{"compound": "clean Si(001)-2×1, strained by +1.5% in its plane", "system": "reaction Si2H6(g) → SiH3* + SiH3* (dissociative adsorption; the two halves go to the two atoms of one dimer) at whichever two nearby dimer atoms give the lowest path (bare Si and bare Si), 2.44 nm² cell", "method": "r2SCAN+rVV10", "remark": "this method missed its lab check on barriers; a lower path may exist", "activation barrier from the adsorbed state [eV]": 0.61, "saddle-point energy relative to the separated reactants [eV]": 0.04, "backward reaction barrier [eV]": 2.65, "effective energy barrier (largest climb from any state to any later state on the path) [eV]": 0.61}
{"compound": "SiO2(101) surface in the α-cristobalite phase with a silanol number of 4.9 OH/nm² (single silanols)", "system": "etch step (*O)SiF3 + HF(g) → *OH + SiF4(g) (HF breaking the last Si-O back bond), simulation cell of 1.63 nm²", "method": "RPBE//r2SCAN+rVV10", "remark": "r2SCAN+rVV10 missed its lab check on barriers", "energy barrier from the adsorbed reactants to the transition state [eV]": 1.24, "relative TS energy (separated reactants = 0) [eV]": 0.97, "energy barrier for the back reaction from the adsorbed product complex [eV]": 1.15}